Computed values

MS0 gives La substituting for Zr in ZrV2O7 (Pa-3) (1 in 4) a computed widest gap near the Fermi level of 2.990 eV and a computed gap between filled and empty levels of 0.000 eV. In the lab, undoped ZrV2O7 (Pa-3) shows an optical gap of 2.05 eV (ceramic, 298 K, UV-vis absorption). r2SCAN meta-GGA gives a substitutional Sr impurity at the Cs site (SrCs) in CsCl2 (#139) (1/10 substitution) a computed widest gap near the Fermi level of 1.198 eV and a computed gap between filled and empty levels of 1.198 eV.